## tetragonal zirconia-structured ZrO2(101) covered by Mo(110)
r²SCAN+rVV10 with HSE06 band edges results
electron barrier: 1.55 eV

## orthorhombic InGaN2(100) [wurtzite (11-20)] on a cubic MgAl2O4(100) substrate
r²SCAN+rVV10 with HSE06 band edges results
valence offset (film less substrate): 2.37 eV
conduction offset (film less substrate): -3.31 eV